Crystal	Symmetry	Case	Functional	Result
NbMoCo₄	F-43m	-2.4% equibiaxial strain in (001)	PBEsol	density 10.13 g/cm³; mean distance to the nearest neighbour 2.401 Å; shortest distance from Nb to its first shell of neighbours 2.678 Å; longest distance from Nb to its first shell of neighbours 2.829 Å; strain normal to the (001) plane 2.531 %
Zr4AlN3	P63/mmc	-	PBEsol	density 6.465 g/cm³; mean distance to the nearest neighbour 2.346 Å; lattice constant a 3.217 Å; lattice constant c 24.88 Å; mean distance from the Zr site to its first shell of neighbours 2.267 Å
InGa₂N₂Sb	Imm2	-	PBEsol	density 6.622 g/cm³; mean distance to the nearest neighbour 2.145 Å; lattice constant a 3.226 Å; lattice constant b 12.10 Å; lattice constant c 5.191 Å; mean distance from the N site to its 4 nearest neighbours 2.051 Å
MoAg	Cmmm	-	PBE	density 10.29 g/cm³; mean distance to the nearest neighbour 2.661 Å; lattice constant a 3.465 Å; lattice constant b 4.039 Å; lattice constant c 4.700 Å; mean distance from the Mo site to its 14 nearest neighbours 2.974 Å